Calculated properties

transition state of the gas-phase protolysis WH2Cp2 + H2O2 → WH(OOH)Cp2 + H2, singlet pathway | ωB97X-D3(BJ) | H–H distance of the bond being formed: 0.89 Å | Mayer bond order of the nascent H–H bond: 0.65